Crystal	Symmetry	System	Theory	Remark	Result
Ba6Ni5O15	R32	Au substituting for Ni (site 2 of 3), 1 in 5	HSE06	doubtful: it includes the strain energy of another functional's geometry	substitution energy 3.22 eV
half-Heusler YbPdBi	-	(110) surface plane, film thickness 7.0 Å	r2SCAN	-	mean distance to the nearest neighbour 2.826 Å; distance between the film's outermost nuclei 4.913 Å; shortest distance between two atoms 2.747 Å
Ca2Pt4GaSi3	C222	-	r2SCAN	-	density of states within about 0.4 eV of the Fermi level 0.460 states/eV per atom
ScCoTiSi2	C2/m	(010) surface, 5.8 Å film	HSE03	-	theoretical band gap 0.00 eV
Ti5Cu2Al3	P-1	neutral Ti antisite on the Al site (next to 3 Al, 1 Cu and 8 Ti), 30-atom supercell, elemental reference states	HSE06	doubtful: it includes the strain energy of another functional's geometry	defect formation energy 1.23 eV
Ti5NbCN5	P3m1	-	r²SCAN+SOC	-	density of states within about 0.4 eV of the Fermi level 0.370 states/eV per atom
cobalt(III) chloride	R-3	two-dimensional crystal, 1 layer thick	HSE06+BSE	-	binding energy of the lowest direct exciton 1.891 eV; energy of the lowest bright exciton 2.393 eV
CdZn5Se3Te3	Cm	Li substituting for Zn (site 3 of 5), 1-in-15 replacement	PET-MAD-S 1.6 (machine-learned potential)	-	substitution energy -0.53 eV
Ga4Al3As7	Imm2	P substituting for As (site 4 of 7), 1-in-14 replacement	SOGGA	doubtful: it includes the strain energy of another functional's geometry	substitution energy -0.13 eV
MnBiO4	Cmmm	(010) surface plane, film thickness 10.1 Å	r2SCAN	-	surface energy 0.73 J/m²
YCu3P2	P-3m1	(11-20) surface, 5.9 Å film	PBEsol	-	density of states within about 0.2 eV of the Fermi level 0.338 states/eV per atom
MoPd12	Im-3	neutral vacant Pd site, 26-atom supercell, Pd-rich conditions	vdW-DF-C09	doubtful: it includes the strain energy of another functional's geometry	defect formation energy 1.80 eV